ωB97M-V//ωB97X-D3(BJ) run on the gas-phase dissociation GaMe3(AsH3)⁺ → GaMe2(AsH3)⁺ + CH3 (remark: not checked against measurements) finished: ΔE of dissociation at 0 K = 0.45 eV
ωB97M-V//ωB97X-D3(BJ) run on cleavage of free POBr₃⁺ into PBr₃ and O with the charge retained on the O fragment (remark: not checked against measurements) finished: ΔE of dissociation at 0 K = 8.26 eV
ωB97M-V//ωB97X-D3(BJ) run on gas-phase dissociation NEt⁻ → H2CN + CH3⁻, parent molecule: ethylnitrene (remark: not checked against measurements) finished: ΔE of dissociation at 0 K = 1.13 eV
ωB97M-V//ωB97X-D3(BJ) run on unimolecular decomposition of the isolated GeH₃(NCO) cation to GeH₃ + NCO⁺ (remark: not checked against measurements) finished: ΔE of dissociation at 0 K = 5.42 eV
ωB97M-V//ωB97X-D3(BJ) run on reaction SO₂Br₂⁺(g) → SOBr₂⁺(g) + O(g) (remark: not checked against measurements) finished: ΔE of dissociation at 0 K = 3.16 eV
ωB97M-V//ωB97X-D3(BJ) run on the gas-phase dissociation MoCl3(NMe2)⁺ → MoCl3⁺ + NMe2 (remark: not checked against measurements) finished: ΔE of dissociation at 0 K = 4.23 eV
ωB97M-V//ωB97X-D3(BJ) run on the gas-phase dissociation GaH2Cl⁺ → GaHCl⁺ + H (remark: not checked against measurements) finished: ΔE of dissociation at 0 K = 0.13 eV
ωB97M-V//ωB97X-D3(BJ) run on reaction SnH₃(OH)⁺(g) → SnH₂(OH)⁺(g) + H(g) (remark: not checked against measurements) finished: ΔE of dissociation at 0 K = 0.36 eV
ωB97M-V//ωB97X-D3(BJ) run on the gas-phase dissociation RuI(CO)⁺ → Ru(CO) + I⁺ (remark: not checked against measurements; includes a large, rough spin-orbit shift) finished: ΔE of dissociation at 0 K = 4.60 eV
ωB97M-V//ωB97X-D3(BJ) run on gas-phase dissociation AuMe(PF3)⁻ → Au(PF3) + CH3⁻ (remark: not checked against measurements) finished: ΔE of dissociation at 0 K = 3.73 eV
ωB97M-V//ωB97X-D3(BJ) run on the gas-phase dissociation BF3(PMe3)⁺ (in loosely held pieces) → BF2(PMe3)⁺ + F (remark: not checked against measurements) finished: ΔE of dissociation at 0 K = 3.45 eV
ωB97M-V//ωB97X-D3(BJ) run on gas-phase dissociation SnCl3(O2CH)⁻ → SnCl2(O2CH)⁻ (rearranged) + Cl (remark: not checked against measurements) finished: ΔE of dissociation at 0 K = 1.93 eV